Calculations on Bi2SO5 in P1 (at a pressure of 7.5 GPa) with rMS-RPBEl yield a hole mass (harmonic mean over directions) of 1.427 m_e. With HSE06, we obtain for Ta3Ni4 in I4/mmm (-1.6% biaxial strain in the (110) plane) a density of states within about 0.2 eV of the Fermi level of 0.342 states/eV per atom. Calculations on HfZrTiSnS8 in P2/m with LDA (remark: doubtful: it includes the strain energy of another functional's geometry) yield an energy of formation of -1.29 eV/atom. Calculations on NbCoSe2 in P-4m2 (+3.6% isotropic strain within the (001) plane) with r²SCAN+rVV10 yield a net moment of 0.13 μB/atom. With PET-MAD-S 1.6 (machine-learned potential), we obtain for Hf3NbC3N in Amm2 a bulk modulus of 230 GPa. With HSE06, we obtain for Lu4AlSiNO8 in P2_1/c an elastic Debye temperature of 434.0 K. With HSE06, we obtain for Sc4SnAsTe2 in P2/m an energy of formation of -1.25 eV/atom. Calculations on Cd2BeS2Se in Imm2 with PET-MAD-S 1.6 (machine-learned potential) (remark: without LO-TO splitting) yield a top optical phonon of 556 cm-1.